First-principles data

With rev-vdW-DF2, we obtain for the band of the antisymmetric C-H stretch of CH3 bonded to O (2 modes per cell) at the reacting site after the step O-HfCl3* + MeOH → O-HfCl2(OMe)* + HCl (earlier: HfCl4 binds at O-H and loses Cl as HCl) on SiO2(101) (α-cristobalite, 4.9 single silanols/nm²) (cell area 1.6 nm²) (remark: such values missed their lab check in r2SCAN+rVV10; the product may have lower forms) an intensity-weighted band centre (harmonic) of 2999 1/cm.